Relaxed structures from a DFT study of Mo(C6H6)2 adsorbed on Si-terminated tetragonal MoSi2(112) precovered with 4.8 I per nm²

They can include metastable forms and reference structures, such as a clean host or a free molecule. Learned potentials proposed many of the starting structures, and made any amorphous part.

A slab (C12H12I8Mo33Si80, net moment 0.6 μB), relaxed in rev-vdW-DF2 with the first 64 atoms held:
145
Lattice="12.8556 0 0 -0.0108 12.8556 0 0 0 30" pbc="T T F"
Si 0.033 0.033 6
Si 6.461 0.033 6
Si 3.244 3.247 6
Si 9.672 3.247 6
Si 0.028 6.461 6
Si 6.456 6.461 6
Si 3.239 9.675 6
Si 9.667 9.675 6
Si 4.03 0.817 6.673
Si 10.458 0.817 6.673
Si 0.814 4.031 6.673
Si 7.242 4.031 6.673
Si 4.025 7.245 6.673
Si 10.453 7.245 6.673
Si 0.808 10.459 6.673
Si 7.236 10.459 6.673
Mo 1.63 1.631 7.321
Mo 8.058 1.631 7.321
Mo 4.841 4.845 7.321
Mo 11.269 4.845 7.321
Mo 1.624 8.059 7.321
Mo 8.052 8.059 7.321
Mo 4.836 11.273 7.321
Mo 11.263 11.273 7.321
Si 5.657 2.445 7.968
Si 12.085 2.445 7.968
Si 2.44 5.659 7.968
Si 8.868 5.659 7.968
Si 5.652 8.873 7.968
Si 12.079 8.873 7.968
Si 2.435 12.087 7.968
Si 8.863 12.087 7.968
Si 0.015 0.015 8.641
Si 6.443 0.015 8.641
Si 3.226 3.229 8.641
Si 9.654 3.229 8.641
Si 0.01 6.443 8.641
Si 6.438 6.443 8.641
Si 3.221 9.657 8.641
Si 9.649 9.657 8.641
Mo 4.042 0.829 9.289
Mo 10.47 0.829 9.289
Mo 0.826 4.043 9.289
Mo 7.253 4.043 9.289
Mo 4.037 7.257 9.289
Mo 10.465 7.257 9.289
Mo 0.82 10.471 9.289
Mo 7.248 10.471 9.289
Si 1.642 1.643 9.937
Si 8.069 1.643 9.937
Si 4.853 4.857 9.937
Si 11.281 4.857 9.937
Si 1.636 8.071 9.937
Si 8.064 8.071 9.937
Si 4.847 11.285 9.937
Si 11.275 11.285 9.937
Si 5.639 2.427 10.609
Si 12.066 2.427 10.609
Si 2.422 5.641 10.609
Si 8.85 5.641 10.609
Si 5.633 8.855 10.609
Si 12.061 8.855 10.609
Si 2.417 12.069 10.609
Si 8.845 12.069 10.609
Mo 0.016 0.015 11.251
Mo 6.444 0.015 11.25
Mo 3.226 3.23 11.25
Mo 9.655 3.229 11.251
Mo 0.01 6.442 11.251
Mo 6.438 6.444 11.251
Mo 3.221 9.658 11.251
Mo 9.648 9.657 11.251
Si 4.026 0.812 11.856
Si 10.452 0.812 11.863
Si 0.807 4.027 11.863
Si 7.237 4.027 11.862
Si 4.02 7.239 11.863
Si 10.446 7.238 11.861
Si 0.803 10.453 11.852
Si 7.232 10.453 11.863
Si 1.632 1.635 12.754
Si 8.061 1.635 12.759
Si 4.844 4.848 12.759
Si 11.271 4.847 12.762
Si 1.627 8.061 12.76
Si 8.055 8.061 12.762
Si 4.839 11.275 12.755
Si 11.266 11.275 12.76
Mo 5.628 2.417 13.132
Mo 12.057 2.415 13.136
Mo 2.412 5.63 13.137
Mo 8.839 5.63 13.135
Mo 5.622 8.845 13.136
Mo 12.049 8.842 13.129
Mo 2.406 12.058 13.137
Mo 8.834 12.058 13.137
Si 0.04 0.042 13.846
Si 6.47 0.042 13.844
Si 3.254 3.255 13.844
Si 9.681 3.254 13.848
Si 0.035 6.466 13.847
Si 6.462 6.469 13.848
Si 3.247 9.682 13.846
Si 9.673 9.681 13.847
Si 3.99 0.775 14.434
Si 0.758 10.414 14.422
Si 10.418 0.766 14.46
Si 0.78 3.973 14.459
Si 7.196 3.985 14.458
Si 3.974 7.205 14.459
Si 10.41 7.197 14.457
Si 7.184 10.42 14.458
I 0.662 10.327 16.938
I 10.414 0.747 16.979
I 4.03 0.816 16.957
I 0.76 3.94 16.976
I 7.176 3.965 16.965
I 3.956 7.195 16.978
I 10.373 7.16 16.964
I 7.154 10.397 16.976
H 1.11 0.432 18.343
H 3.654 10.717 18.268
C 1.103 0.406 19.434
C 3.658 10.677 19.358
H 2.105 9.157 19.465
H 12.419 11.716 19.543
H 2.668 1.905 19.637
H 5.176 12.223 19.565
C 2.776 9.797 20.04
C 4.517 11.534 20.096
C 0.226 12.366 20.117
C 1.99 1.237 20.17
Mo 2.371 11.924 20.802
C 2.748 9.775 21.461
C 4.494 11.514 21.518
C 0.247 12.297 21.537
C 2.013 1.172 21.591
H 2.053 9.116 21.982
H 12.454 11.592 22.058
H 5.137 12.189 22.084
H 2.711 1.792 22.154
C 3.608 10.634 22.203
C 1.146 0.274 22.276
H 3.573 10.633 23.293
H 1.179 0.207 23.364

A slab (C12H12I8Mo33Si80, net moment 0.6 μB), relaxed in rev-vdW-DF2 with the first 64 atoms held:
145
Lattice="12.8556 0 0 -0.0108 12.8556 0 0 0 30" pbc="T T F"
Si 0.033 0.033 6
Si 6.461 0.033 6
Si 3.244 3.247 6
Si 9.672 3.247 6
Si 0.028 6.461 6
Si 6.456 6.461 6
Si 3.239 9.675 6
Si 9.667 9.675 6
Si 4.03 0.817 6.673
Si 10.458 0.817 6.673
Si 0.814 4.031 6.673
Si 7.242 4.031 6.673
Si 4.025 7.245 6.673
Si 10.453 7.245 6.673
Si 0.808 10.459 6.673
Si 7.236 10.459 6.673
Mo 1.63 1.631 7.321
Mo 8.058 1.631 7.321
Mo 4.841 4.845 7.321
Mo 11.269 4.845 7.321
Mo 1.624 8.059 7.321
Mo 8.052 8.059 7.321
Mo 4.836 11.273 7.321
Mo 11.263 11.273 7.321
Si 5.657 2.445 7.968
Si 12.085 2.445 7.968
Si 2.44 5.659 7.968
Si 8.868 5.659 7.968
Si 5.652 8.873 7.968
Si 12.079 8.873 7.968
Si 2.435 12.087 7.968
Si 8.863 12.087 7.968
Si 0.015 0.015 8.641
Si 6.443 0.015 8.641
Si 3.226 3.229 8.641
Si 9.654 3.229 8.641
Si 0.01 6.443 8.641
Si 6.438 6.443 8.641
Si 3.221 9.657 8.641
Si 9.649 9.657 8.641
Mo 4.042 0.829 9.289
Mo 10.47 0.829 9.289
Mo 0.826 4.043 9.289
Mo 7.253 4.043 9.289
Mo 4.037 7.257 9.289
Mo 10.465 7.257 9.289
Mo 0.82 10.471 9.289
Mo 7.248 10.471 9.289
Si 1.642 1.643 9.937
Si 8.069 1.643 9.937
Si 4.853 4.857 9.937
Si 11.281 4.857 9.937
Si 1.636 8.071 9.937
Si 8.064 8.071 9.937
Si 4.847 11.285 9.937
Si 11.275 11.285 9.937
Si 5.639 2.427 10.609
Si 12.066 2.427 10.609
Si 2.422 5.641 10.609
Si 8.85 5.641 10.609
Si 5.633 8.855 10.609
Si 12.061 8.855 10.609
Si 2.417 12.069 10.609
Si 8.845 12.069 10.609
Mo 9.659 3.227 11.248
Mo 0.01 6.442 11.25
Mo 0.006 0.017 11.265
Mo 6.467 0.01 11.261
Mo 3.231 3.225 11.251
Mo 6.444 6.439 11.251
Mo 3.221 9.656 11.251
Mo 9.643 9.677 11.271
Si 10.424 0.839 11.824
Si 4.025 0.807 11.861
Si 0.82 4.031 11.855
Si 7.238 4.02 11.86
Si 4.018 7.231 11.854
Si 10.451 7.236 11.861
Si 0.802 10.456 11.862
Si 7.221 10.466 11.86
Si 1.646 1.64 12.736
Si 1.637 8.046 12.732
Si 8.054 8.035 12.726
Si 11.275 11.25 12.731
Si 8.067 1.639 12.782
Si 4.85 4.842 12.764
Si 11.281 4.852 12.752
Si 4.845 11.255 12.766
Mo 5.63 2.416 13.133
Mo 12.073 2.437 13.135
Mo 2.415 5.627 13.128
Mo 8.845 5.627 13.136
Mo 5.615 8.816 13.117
Mo 12.056 8.835 13.137
Mo 2.418 12.047 13.136
Mo 8.814 12.049 13.274
Si 6.433 0.024 13.83
Si 3.27 3.235 13.85
Si 9.705 3.252 13.846
Si 0.062 6.451 13.847
Si 3.291 9.643 13.85
Si 6.486 6.435 13.853
Si 9.713 9.608 13.857
Si 0.154 12.837 13.864
Si 10.758 0.617 14.225
Si 0.837 3.947 14.449
Si 7.322 10.097 14.432
Si 0.934 10.206 14.442
Si 4.054 0.683 14.466
Si 7.289 3.902 14.451
Si 4.069 7.086 14.451
Si 10.5 7.085 14.466
I 9.333 12.655 16.156
I 7.018 9.969 16.944
I 4.071 0.693 16.992
I 7.339 3.806 16.977
I 0.841 3.982 16.964
I 4.021 6.984 16.956
I 10.479 7.118 16.988
I 0.886 10.239 16.976
H 12.307 0.501 17.296
H 10.413 1.987 18.063
C 12.29 0.894 18.314
H 10.452 10.45 18.353
C 11.219 1.721 18.749
H 1.283 12.767 18.863
C 0.483 0.555 19.208
H 8.564 11.892 19.18
C 10.452 10.818 19.381
C 9.389 11.638 19.848
H 12.362 9.895 19.871
C 11.192 2.202 20.086
C 11.536 10.501 20.244
Mo 11.349 12.776 20.171
H 10.36 2.821 20.422
C 0.459 1.037 20.545
C 12.239 1.858 20.986
H 1.254 0.76 21.238
C 9.408 12.143 21.179
H 8.604 12.793 21.526
C 11.557 11.002 21.576
H 12.209 2.211 22.018
C 10.491 11.823 22.045
H 12.401 10.778 22.229
H 10.519 12.227 23.058

A slab (C12H12I8Mo33Si80, net moment 0.6 μB), relaxed in rev-vdW-DF2 with the first 64 atoms held:
145
Lattice="12.8556 0 0 -0.0108 12.8556 0 0 0 30" pbc="T T F"
Si 0.033 0.033 6
Si 6.461 0.033 6
Si 3.244 3.247 6
Si 9.672 3.247 6
Si 0.028 6.461 6
Si 6.456 6.461 6
Si 3.239 9.675 6
Si 9.667 9.675 6
Si 4.03 0.817 6.673
Si 10.458 0.817 6.673
Si 0.814 4.031 6.673
Si 7.242 4.031 6.673
Si 4.025 7.245 6.673
Si 10.453 7.245 6.673
Si 0.808 10.459 6.673
Si 7.236 10.459 6.673
Mo 1.63 1.631 7.321
Mo 8.058 1.631 7.321
Mo 4.841 4.845 7.321
Mo 11.269 4.845 7.321
Mo 1.624 8.059 7.321
Mo 8.052 8.059 7.321
Mo 4.836 11.273 7.321
Mo 11.263 11.273 7.321
Si 5.657 2.445 7.968
Si 12.085 2.445 7.968
Si 2.44 5.659 7.968
Si 8.868 5.659 7.968
Si 5.652 8.873 7.968
Si 12.079 8.873 7.968
Si 2.435 12.087 7.968
Si 8.863 12.087 7.968
Si 0.015 0.015 8.641
Si 6.443 0.015 8.641
Si 3.226 3.229 8.641
Si 9.654 3.229 8.641
Si 0.01 6.443 8.641
Si 6.438 6.443 8.641
Si 3.221 9.657 8.641
Si 9.649 9.657 8.641
Mo 4.042 0.829 9.289
Mo 10.47 0.829 9.289
Mo 0.826 4.043 9.289
Mo 7.253 4.043 9.289
Mo 4.037 7.257 9.289
Mo 10.465 7.257 9.289
Mo 0.82 10.471 9.289
Mo 7.248 10.471 9.289
Si 1.642 1.643 9.937
Si 8.069 1.643 9.937
Si 4.853 4.857 9.937
Si 11.281 4.857 9.937
Si 1.636 8.071 9.937
Si 8.064 8.071 9.937
Si 4.847 11.285 9.937
Si 11.275 11.285 9.937
Si 5.639 2.427 10.609
Si 12.066 2.427 10.609
Si 2.422 5.641 10.609
Si 8.85 5.641 10.609
Si 5.633 8.855 10.609
Si 12.061 8.855 10.609
Si 2.417 12.069 10.609
Si 8.845 12.069 10.609
Mo 9.659 3.227 11.248
Mo 0.01 6.442 11.25
Mo 0.006 0.017 11.265
Mo 6.466 0.01 11.26
Mo 3.231 3.225 11.251
Mo 6.444 6.439 11.251
Mo 3.221 9.656 11.251
Mo 9.642 9.677 11.271
Si 10.424 0.839 11.824
Si 4.024 0.807 11.861
Si 0.82 4.031 11.855
Si 7.238 4.02 11.86
Si 4.018 7.231 11.854
Si 10.451 7.236 11.861
Si 0.802 10.455 11.862
Si 7.221 10.466 11.859
Si 1.646 1.64 12.736
Si 1.637 8.047 12.733
Si 8.054 8.035 12.726
Si 11.274 11.25 12.731
Si 8.066 1.639 12.781
Si 4.849 4.842 12.764
Si 11.281 4.852 12.752
Si 4.844 11.254 12.766
Mo 5.629 2.416 13.133
Mo 12.073 2.437 13.135
Mo 2.415 5.627 13.128
Mo 8.845 5.627 13.135
Mo 5.614 8.816 13.116
Mo 12.056 8.836 13.137
Mo 2.418 12.047 13.136
Mo 8.813 12.049 13.273
Si 6.432 0.024 13.83
Si 3.27 3.235 13.85
Si 9.705 3.252 13.847
Si 0.062 6.452 13.847
Si 6.486 6.434 13.853
Si 3.29 9.643 13.85
Si 9.712 9.608 13.857
Si 0.153 12.837 13.864
Si 10.758 0.618 14.226
Si 0.837 3.947 14.449
Si 7.322 10.096 14.431
Si 0.931 10.21 14.444
Si 4.055 0.682 14.467
Si 7.289 3.902 14.451
Si 4.068 7.087 14.45
Si 10.5 7.085 14.466
I 9.328 12.653 16.153
I 7.012 9.968 16.941
I 4.065 0.692 16.992
I 7.339 3.804 16.978
I 0.842 3.98 16.964
I 4.016 6.987 16.955
I 10.478 7.118 16.988
I 0.875 10.252 16.979
H 12.281 0.523 17.299
H 10.38 2.015 18.036
C 12.25 0.919 18.316
H 10.411 10.466 18.35
C 11.176 1.749 18.734
H 1.234 12.789 18.894
H 8.511 11.913 19.142
C 0.431 0.58 19.225
C 10.397 10.842 19.375
C 9.327 11.665 19.823
H 12.301 9.925 19.896
C 11.13 2.233 20.068
Mo 11.283 12.807 20.164
C 11.47 10.533 20.254
H 10.294 2.854 20.391
C 0.389 1.066 20.56
C 12.164 1.89 20.984
C 9.328 12.18 21.149
H 1.173 0.789 21.265
H 8.519 12.832 21.48
C 11.472 11.044 21.583
H 12.12 2.246 22.014
C 10.4 11.867 22.032
H 12.307 10.825 22.249
H 10.413 12.278 23.042

A slab (C12H12I8Mo33Si80, net moment 0.6 μB), relaxed in rev-vdW-DF2 with the first 64 atoms held:
145
Lattice="12.8556 0 0 -0.0108 12.8556 0 0 0 30" pbc="T T F"
Si 0.033 0.033 6
Si 6.461 0.033 6
Si 3.244 3.247 6
Si 9.672 3.247 6
Si 0.028 6.461 6
Si 6.456 6.461 6
Si 3.239 9.675 6
Si 9.667 9.675 6
Si 4.03 0.817 6.673
Si 10.458 0.817 6.673
Si 0.814 4.031 6.673
Si 7.242 4.031 6.673
Si 4.025 7.245 6.673
Si 10.453 7.245 6.673
Si 0.808 10.459 6.673
Si 7.236 10.459 6.673
Mo 1.63 1.631 7.321
Mo 8.058 1.631 7.321
Mo 4.841 4.845 7.321
Mo 11.269 4.845 7.321
Mo 1.624 8.059 7.321
Mo 8.052 8.059 7.321
Mo 4.836 11.273 7.321
Mo 11.263 11.273 7.321
Si 5.657 2.445 7.968
Si 12.085 2.445 7.968
Si 2.44 5.659 7.968
Si 8.868 5.659 7.968
Si 5.652 8.873 7.968
Si 12.079 8.873 7.968
Si 2.435 12.087 7.968
Si 8.863 12.087 7.968
Si 0.015 0.015 8.641
Si 6.443 0.015 8.641
Si 3.226 3.229 8.641
Si 9.654 3.229 8.641
Si 0.01 6.443 8.641
Si 6.438 6.443 8.641
Si 3.221 9.657 8.641
Si 9.649 9.657 8.641
Mo 4.042 0.829 9.289
Mo 10.47 0.829 9.289
Mo 0.826 4.043 9.289
Mo 7.253 4.043 9.289
Mo 4.037 7.257 9.289
Mo 10.465 7.257 9.289
Mo 0.82 10.471 9.289
Mo 7.248 10.471 9.289
Si 1.642 1.643 9.937
Si 8.069 1.643 9.937
Si 4.853 4.857 9.937
Si 11.281 4.857 9.937
Si 1.636 8.071 9.937
Si 8.064 8.071 9.937
Si 4.847 11.285 9.937
Si 11.275 11.285 9.937
Si 5.639 2.427 10.609
Si 12.066 2.427 10.609
Si 2.422 5.641 10.609
Si 8.85 5.641 10.609
Si 5.633 8.855 10.609
Si 12.061 8.855 10.609
Si 2.417 12.069 10.609
Si 8.845 12.069 10.609
Mo 3.226 3.23 11.249
Mo 9.65 9.657 11.249
Mo 0.015 0.016 11.251
Mo 6.443 0.015 11.252
Mo 9.654 3.229 11.251
Mo 0.01 6.443 11.251
Mo 6.438 6.443 11.251
Mo 3.221 9.658 11.251
Si 4.025 0.811 11.854
Si 10.453 0.812 11.862
Si 0.808 4.026 11.863
Si 7.237 4.026 11.862
Si 4.019 7.239 11.862
Si 10.448 7.24 11.863
Si 0.803 10.453 11.862
Si 7.23 10.454 11.855
Si 1.631 1.635 12.759
Si 8.059 1.634 12.762
Si 4.844 4.848 12.756
Si 11.271 4.848 12.761
Si 1.627 8.062 12.758
Si 8.056 8.061 12.759
Si 4.837 11.275 12.762
Si 11.266 11.276 12.757
Mo 5.626 2.417 13.134
Mo 12.055 2.416 13.137
Mo 2.411 5.631 13.136
Mo 8.839 5.63 13.137
Mo 5.623 8.843 13.133
Mo 12.051 8.844 13.136
Mo 2.405 12.058 13.133
Mo 8.834 12.057 13.134
Si 0.039 0.041 13.848
Si 6.467 0.04 13.849
Si 3.248 3.263 13.842
Si 9.678 3.255 13.848
Si 0.036 6.47 13.846
Si 6.462 6.468 13.848
Si 3.246 9.683 13.845
Si 9.681 9.679 13.842
Si 3.959 0.801 14.427
Si 7.218 10.389 14.428
Si 10.408 0.772 14.458
Si 0.758 3.993 14.461
Si 7.189 3.989 14.457
Si 3.978 7.204 14.459
Si 10.415 7.189 14.461
Si 0.761 10.42 14.459
I 3.866 0.846 16.945
I 7.251 10.318 16.949
I 10.377 0.753 16.976
I 0.726 3.981 16.967
I 7.172 3.954 16.976
I 3.957 7.196 16.978
I 10.396 7.163 16.966
I 0.753 10.394 16.977
H 6.831 0.473 18.301
H 4.252 10.733 18.26
C 6.828 0.462 19.392
C 4.245 10.72 19.351
H 5.801 9.206 19.497
H 8.341 11.771 19.535
H 2.721 12.264 19.516
H 5.266 1.968 19.559
C 5.938 1.306 20.108
C 5.127 9.858 20.055
C 3.382 11.592 20.065
C 7.676 12.431 20.094
Mo 5.526 12.002 20.772
C 5.903 1.263 21.529
C 5.15 9.869 21.477
C 3.401 11.606 21.487
C 7.644 12.384 21.516
H 5.845 9.224 22.016
H 2.754 12.293 22.035
H 5.202 1.894 22.077
H 8.287 11.686 22.053
C 6.763 0.374 22.235
C 4.285 10.743 22.195
H 6.721 0.323 23.323
H 4.317 10.768 23.285

A slab (C12H12I8Mo33Si80), relaxed in rev-vdW-DF2 with the first 64 atoms held:
145
Lattice="12.8556 0 0 -0.0108 12.8556 0 0 0 30" pbc="T T F"
Si 0.033 0.033 6
Si 6.461 0.033 6
Si 3.244 3.247 6
Si 9.672 3.247 6
Si 0.028 6.461 6
Si 6.456 6.461 6
Si 3.239 9.675 6
Si 9.667 9.675 6
Si 4.03 0.817 6.673
Si 10.458 0.817 6.673
Si 0.814 4.031 6.673
Si 7.242 4.031 6.673
Si 4.025 7.245 6.673
Si 10.453 7.245 6.673
Si 0.808 10.459 6.673
Si 7.236 10.459 6.673
Mo 1.63 1.631 7.321
Mo 8.058 1.631 7.321
Mo 4.841 4.845 7.321
Mo 11.269 4.845 7.321
Mo 1.624 8.059 7.321
Mo 8.052 8.059 7.321
Mo 4.836 11.273 7.321
Mo 11.263 11.273 7.321
Si 5.657 2.445 7.968
Si 12.085 2.445 7.968
Si 2.44 5.659 7.968
Si 8.868 5.659 7.968
Si 5.652 8.873 7.968
Si 12.079 8.873 7.968
Si 2.435 12.087 7.968
Si 8.863 12.087 7.968
Si 0.015 0.015 8.641
Si 6.443 0.015 8.641
Si 3.226 3.229 8.641
Si 9.654 3.229 8.641
Si 0.01 6.443 8.641
Si 6.438 6.443 8.641
Si 3.221 9.657 8.641
Si 9.649 9.657 8.641
Mo 4.042 0.829 9.289
Mo 10.47 0.829 9.289
Mo 0.826 4.043 9.289
Mo 7.253 4.043 9.289
Mo 4.037 7.257 9.289
Mo 10.465 7.257 9.289
Mo 0.82 10.471 9.289
Mo 7.248 10.471 9.289
Si 1.642 1.643 9.937
Si 8.069 1.643 9.937
Si 4.853 4.857 9.937
Si 11.281 4.857 9.937
Si 1.636 8.071 9.937
Si 8.064 8.071 9.937
Si 4.847 11.285 9.937
Si 11.275 11.285 9.937
Si 5.639 2.427 10.609
Si 12.066 2.427 10.609
Si 2.422 5.641 10.609
Si 8.85 5.641 10.609
Si 5.633 8.855 10.609
Si 12.061 8.855 10.609
Si 2.417 12.069 10.609
Si 8.845 12.069 10.609
Mo 6.445 0.008 11.246
Mo 3.244 9.665 11.24
Mo 9.657 9.65 11.242
Mo 0.026 0.011 11.252
Mo 3.228 3.247 11.267
Mo 9.658 3.224 11.251
Mo 0.034 6.441 11.261
Mo 6.421 6.468 11.296
Si 10.454 0.803 11.847
Si 3.962 7.303 11.831
Si 4.03 0.803 11.859
Si 0.804 4.028 11.857
Si 7.247 4.025 11.866
Si 10.454 7.238 11.854
Si 0.82 10.424 11.855
Si 7.226 10.469 11.866
Si 1.634 1.609 12.72
Si 8.072 1.619 12.728
Si 4.875 4.755 12.657
Si 11.288 4.818 12.738
Si 8.087 8.078 12.687
Si 4.847 11.277 12.727
Si 11.27 11.282 12.701
Si 1.651 8.043 12.834
Mo 5.645 2.395 13.128
Mo 12.043 2.388 13.117
Mo 8.861 5.605 13.117
Mo 8.853 12.057 13.12
Mo 12.05 8.828 13.169
Mo 2.395 12.061 13.156
Mo 2.372 5.576 13.256
Mo 5.645 8.859 13.279
Si 0.033 6.412 13.826
Si 9.773 9.643 13.831
Si 3.09 9.716 13.85
Si 6.511 12.842 13.845
Si 0.011 0.062 13.854
Si 3.302 3.143 13.851
Si 9.714 3.228 13.853
Si 6.736 6.492 13.953
Si 4.467 6.707 14.126
Si 0.632 10.54 14.324
Si 10.387 0.765 14.441
Si 0.927 3.618 14.436
Si 7.554 10.194 14.45
Si 4.173 0.61 14.459
Si 7.341 3.793 14.461
Si 10.595 6.887 14.462
I 4.633 9.556 15.969
I 3.031 6.066 16.143
H 0.615 8.692 16.824
I 10.524 6.545 16.942
H 11.476 10.219 16.901
I 10.272 0.77 16.974
I 4.486 0.919 16.952
I 0.726 3.393 16.951
I 7.225 4.02 16.965
I 8.001 10.052 16.968
H 2.431 11.335 16.978
H 0.483 0.026 17.249
C 0.12 8.892 17.778
C 11.845 9.755 17.819
C 2.101 11.621 17.978
C 0.992 12.496 18.128
H 1.493 7.663 18.942
C 0.613 8.308 18.976
H 3.6 10.413 19.008
C 11.205 10.03 19.058
H 10.357 10.716 19.083
C 2.757 11.096 19.127
Mo 0.554 10.567 19.233
C 0.53 12.843 19.427
H 12.524 0.634 19.531
C 12.83 8.585 20.218
C 11.697 9.446 20.258
C 2.296 11.444 20.427
C 1.179 12.313 20.577
H 0.366 8.154 21.14
H 11.222 9.677 21.212
H 2.783 11.023 21.308
H 0.809 12.558 21.573
